{"compound": "clean CoSi₂(111) with the surface stacking sequence Si/Co/Si", "system": "Cl atom (in Cl2In; bonded to In, and to Si of the surface) of reacted InCl3 (split into Cl2In (on Co and Si) and Cl (on Co and Si)), surface concentration Γ = 0.91 nm⁻²", "method": "PBEsol ΔSCF on r2SCAN+rVV10 geometries", "remark": "not checked against measurements; other products may be lower", "core-level Cl 2p3/2 binding-energy shift (relative to Cl bonded to In in gaseous InCl3, after adding the adsorbate-free surface's work function) [eV]": -2.10}
{"compound": "amorphous SiO₂ with 4.1 OH groups/nm²", "system": "Cl atom (in Cl3Si; bonded to Si; one of 3 alike) of the adsorbed product of the step O-H* + Si(nPr)Cl3 → O-SiCl3* + C3H8, surface concentration Γ = 0.69 nm⁻²", "method": "r2SCAN ΔSCF on r2SCAN+rVV10 geometries", "remark": "not checked against measurements; one small patch, and a learned potential made the glass; the surface is metastable, as it has a lower form; the product may have lower forms", "core-level Cl 2p3/2 binding-energy shift (relative to Cl bonded to Si in gaseous Si(nPr)Cl3) [eV]": 0.09, "initial-state part of the Cl 2p3/2 shift (relative to Cl bonded to Si in gaseous Si(nPr)Cl3) [eV]": 0.54, "final-state (screening) part of the Cl 2p3/2 shift (relative to Cl bonded to Si in gaseous Si(nPr)Cl3) [eV]": -0.45}
{"compound": "surface-hydroxylated (0001) α-Al₂O₃ (areal density of bridging OH = 15.3 nm⁻²)", "system": "Cl atom (in Cl3Si; bonded to Si; accepting an H bond from O; one of 3 alike) of the adsorbed product of the step O-H* + SiCl4 → O-SiCl3* + HCl, surface concentration Γ = 0.73 nm⁻²", "method": "r2SCAN ΔSCF on r2SCAN+rVV10 geometries", "remark": "not checked against measurements; the product may have lower forms", "core-level Cl 2p3/2 binding-energy shift (relative to Cl bonded to Si in gaseous SiCl4) [eV]": -2.08, "initial-state part of the Cl 2p3/2 shift (relative to Cl bonded to Si in gaseous SiCl4) [eV]": -1.18, "final-state (screening) part of the Cl 2p3/2 shift (relative to Cl bonded to Si in gaseous SiCl4) [eV]": -0.90}
{"compound": "bare Rh(111)", "system": "Cl atom (bonded to 3 Rh of the surface) of reacted SiCl4 (split into Cl3Si (on Rh) and Cl (on Rh)), coverage 1.01 per nm²", "method": "RPBE ΔSCF on r2SCAN+rVV10 geometries", "remark": "not checked against measurements; other products may be lower", "core-level Cl 2p3/2 binding-energy shift (relative to Cl bonded to Si in gaseous SiCl4, after adding the adsorbate-free surface's work function) [eV]": -2.92}
{"compound": "bare (110) face of RuAl", "system": "Cl atom (bonded to Si, and to Ru of the surface; one of 2 alike) of intact adsorbed SiHCl3, surface concentration Γ = 1.00 nm⁻²", "method": "PBEsol ΔSCF on r2SCAN+rVV10 geometries", "remark": "not checked against measurements; at best metastable, as a reacted form is lower", "core-level Cl 2p3/2 binding-energy shift (relative to Cl bonded to Si in gaseous SiHCl3, after adding the adsorbate-free surface's work function) [eV]": -1.24}
{"compound": "Si(100)-(2×1) with every dimer capped by one NH₂ and one H, the NH₂ groups aligned on one side of the row", "system": "Cl atom (bonded to Zr; one of 4 alike) of intact adsorbed ZrCl4, surface concentration Γ = 0.85 nm⁻²", "method": "HSE06 ΔSCF on r2SCAN+rVV10 geometries", "remark": "not checked against measurements", "core-level Cl 2p3/2 binding-energy shift (relative to Cl bonded to Zr in gaseous ZrCl4) [eV]": -3.35}
{"compound": "bare (0001) β-Si₃N₄", "system": "Cl atom (bonded to Si of the surface) of reacted BCl3 (split into BCl2 (on N and Si) and Cl (on Si)), surface concentration Γ = 0.67 nm⁻²", "method": "HSE06 ΔSCF on r2SCAN+rVV10 geometries", "remark": "not checked against measurements; the surface is metastable, as it has a lower form; other products may be lower", "core-level Cl 2p3/2 binding-energy shift (relative to Cl bonded to B in gaseous BCl3) [eV]": -1.73}
{"compound": "pristine Mo(110)", "system": "Cl atom (bonded to Al, and to Mo of the surface) of intact adsorbed AlMe2Cl, surface concentration Γ = 0.89 nm⁻²", "method": "r2SCAN ΔSCF on r2SCAN+rVV10 geometries", "remark": "not checked against measurements; at best metastable, as a reacted form is lower", "core-level Cl 2p3/2 binding-energy shift (relative to Cl bonded to Al in gaseous AlMe2Cl, after adding the adsorbate-free surface's work function) [eV]": -1.70, "initial-state part of the Cl 2p3/2 shift (relative to Cl bonded to Al in gaseous AlMe2Cl, after adding the adsorbate-free surface's work function) [eV]": 1.31, "final-state (screening) part of the Cl 2p3/2 shift (relative to Cl bonded to Al in gaseous AlMe2Cl, after adding the adsorbate-free surface's work function) [eV]": -3.01}
{"compound": "amorphous HfO2 with 6.7 F per nm²", "system": "Cl atom (in ClMoO2; bonded to Mo) of reacted MoO2Cl2 (split into ClMoO2 (on Hf and O) and Cl (on Hf)), coverage 0.84 per nm²", "method": "r2SCAN ΔSCF on r2SCAN+rVV10 geometries", "remark": "not checked against measurements; one small patch, and a learned potential made the glass; the surface is metastable, as it has a lower form; other products may be lower", "core-level Cl 2p3/2 binding-energy shift (relative to Cl bonded to Mo in gaseous MoO2Cl2) [eV]": -1.18, "initial-state part of the Cl 2p3/2 shift (relative to Cl bonded to Mo in gaseous MoO2Cl2) [eV]": 0.07, "final-state (screening) part of the Cl 2p3/2 shift (relative to Cl bonded to Mo in gaseous MoO2Cl2) [eV]": -1.25}
{"compound": "hydroxylated (111) surface of MgO with a bridging OH coverage of 13.1 nm⁻²", "system": "Cl atom (bonded to Hf; accepting an H bond from O; one of 4 alike) of intact adsorbed HfCl4, surface concentration Γ = 1.09 nm⁻²", "method": "PBEsol ΔSCF on r2SCAN+rVV10 geometries", "remark": "not checked against measurements", "core-level Cl 2p3/2 binding-energy shift (relative to Cl bonded to Hf in gaseous HfCl4) [eV]": -5.36}
{"compound": "pristine Ru(0001)", "system": "Cl atom (bonded to 3 Ru of the surface; one of 2 alike) of the adsorbed product of the step SiH2Cl* → SiH2* + Cl* (earlier: SiH2Cl2 dissociates at its bond to Cl), surface concentration Γ = 0.99 nm⁻²", "method": "r2SCAN ΔSCF on r2SCAN+rVV10 geometries", "remark": "not checked against measurements; two H had left the Si atom beforehand, which the equation doesn't show; the product may have lower forms", "core-level Cl 2p3/2 binding-energy shift (relative to Cl bonded to Si in gaseous SiH2Cl2, after adding the adsorbate-free surface's work function) [eV]": -2.67, "initial-state part of the Cl 2p3/2 shift (relative to Cl bonded to Si in gaseous SiH2Cl2, after adding the adsorbate-free surface's work function) [eV]": 0.93, "final-state (screening) part of the Cl 2p3/2 shift (relative to Cl bonded to Si in gaseous SiH2Cl2, after adding the adsorbate-free surface's work function) [eV]": -3.60}
{"compound": "pristine Cu(111)", "system": "Cl atom (bonded to 3 Cu of the surface) of adsorbed atomic Cl, surface concentration Γ = 1.14 nm⁻²", "method": "PBEsol ΔSCF on r2SCAN+rVV10 geometries", "remark": "not checked against measurements", "core-level Cl 2p3/2 binding-energy shift (relative to Cl bonded to H in gaseous HCl, after adding the adsorbate-free surface's work function) [eV]": -4.06}
{"compound": "bare NiAl(110)", "system": "Cl atom (bonded to In) of intact adsorbed InCl3, coverage 1.08 per nm²", "method": "r2SCAN ΔSCF on r2SCAN+rVV10 geometries", "remark": "not checked against measurements; a charge-transfer final state, so the main line may lie higher", "core-level Cl 2p3/2 binding-energy shift (relative to Cl bonded to In in gaseous InCl3, after adding the adsorbate-free surface's work function) [eV]": -3.02, "final-state (screening) part of the Cl 2p3/2 shift (relative to Cl bonded to In in gaseous InCl3, after adding the adsorbate-free surface's work function) [eV]": -1.89}
{"compound": "pristine Ir(111)", "system": "Cl atom (bonded to Mo, and to Ir of the surface; Cl-Mo 2.41 Å, Cl-surface Ir 2.39 Å; one of 2 alike) of intact adsorbed MoCl5, surface concentration Γ = 0.98 nm⁻²", "method": "RPBE ΔSCF on r2SCAN+rVV10 geometries", "remark": "not checked against measurements; may be in another magnetic state", "core-level Cl 2p3/2 binding-energy shift (relative to Cl bonded to H in gaseous HCl, after adding the adsorbate-free surface's work function) [eV]": -3.70}
{"compound": "bare (10-10) face of AlN", "system": "Cl atom (bonded to Ti, and to Al of the surface; one of 4 alike) of intact adsorbed TiCl4, surface concentration Γ = 1.08 nm⁻²", "method": "PBEsol ΔSCF on r2SCAN+rVV10 geometries", "remark": "not checked against measurements; partly dissociated, with a bond stretched by over 18%", "core-level Cl 2p3/2 binding-energy shift (relative to Cl bonded to Ti in gaseous TiCl4) [eV]": -1.97}
{"compound": "bare (010) surface of NiSi (space group Pnma, b < a and b < c)", "system": "Cl atom (bonded to Mo, and to Si of the surface; one of 2 alike) of intact adsorbed MoCl5, surface concentration Γ = 0.89 nm⁻²", "method": "PBEsol ΔSCF on r2SCAN+rVV10 geometries", "remark": "not checked against measurements; the thin slab distorts; the surface is metastable, as it has a lower form; partly dissociated, with a bond stretched by over 18%; at best metastable, as a reacted form is lower", "core-level Cl 2p3/2 binding-energy shift (relative to Cl bonded to H in gaseous HCl, after adding the adsorbate-free surface's work function) [eV]": -3.59}